First-principles data

With HISS+SOC, we obtain for a (010)-oriented orthorhombic ZnInNO surface (space group No. 26) (17.4 Å thick film) a calculated band-gap energy of 1.6 eV.
Calculations on neutral interstitial Mg (Mg_i) in tetragonal magnesium yttrium tin nitride (Mg2YSnN) (space group No. 123) (periodic cell with 30 atoms) with DFT (PBEsol) yield an electronic DOS in a window of about ±0.4 eV centered on the Fermi energy of 0.234 states/eV per atom.
With MACE-MPA-0 (machine-learned potential), we obtain for a neutral C vacancy (site 1 of 2) in Hf4AlC3 (space group P63/mmc) (48-atom cell, from the pure elements) a defect formation energy of 2.0 eV.
Calculations on cubic In-Au compound InAu (space group No. 221) with HSE06 hybrid DFT yield a calculated band-gap energy of 0.0 eV. In experiments on InAu (phase not stated), the band gap is 0 eV (a metal, no gap).